Calculated properties

Task: estimate the r2SCAN result for Sn3In3Y2 (Pmmm).
Answer: R at λ = 450 nm 68 %, R at λ = 550 nm 72 %, R at λ = 633 nm 72 % and R at λ = 650 nm 72 %

Q: What does r2SCAN give for Rh2MgY2 (Immm)?
A: The R at λ = 450 nm is 47 %, the R at λ = 550 nm is 47 %, the R at λ = 633 nm is 51 % and the R at λ = 650 nm is 51 %.

Task: estimate the r2SCAN result for LaScMgGe2 (I-4m2).
Answer: R at λ = 450 nm 47 %, R at λ = 550 nm 46 %, R at λ = 633 nm 51 % and R at λ = 650 nm 52 %

Q: What does r2SCAN give for ScSi3 (Cmcm)?
A: The R at λ = 450 nm is 56 %, the R at λ = 550 nm is 60 %, the R at λ = 633 nm is 60 % and the R at λ = 650 nm is 60 %.

Task: estimate the r2SCAN result for HfTaNb2 (Fm-3m).
Answer: R at λ = 450 nm 41 %, R at λ = 550 nm 40 %, R at λ = 633 nm 67 % and R at λ = 650 nm 71 %

Task: estimate the r2SCAN result for LaPdPtGa (P-3m1).
Answer: R at λ = 450 nm 44 %, R at λ = 550 nm 41 %, R at λ = 633 nm 48 % and R at λ = 650 nm 51 %

Q: What does r2SCAN give for alpha-MoB2 (P6/mmm)?
A: The R at λ = 450 nm is 69 %, the R at λ = 550 nm is 77 %, the R at λ = 633 nm is 77 % and the R at λ = 650 nm is 77 %.

Q: What does r2SCAN give for Pd8Ge2Se (C2/m)?
A: The R at λ = 450 nm is 49 %, the R at λ = 550 nm is 52 %, the R at λ = 633 nm is 56 % and the R at λ = 650 nm is 56 %.